Calculated properties

## theta-Al2O3, nearest-neighbor Mg_Al–Mg_Al pair, charge +1, spin 3/2, on the Al site with 4 O at a mean 1.77 Å and the Al site with 6 O at a mean 1.93 Å, about C1 symmetry, nucleus: O with 2 Al at 1.82 to 1.92 Å and 1 Mg at 1.93 Å, 2.97 Å from the atom with the most spin
HSE results
N_p↑ − N_p↓ in the atom's PAW sphere: 0.525 electrons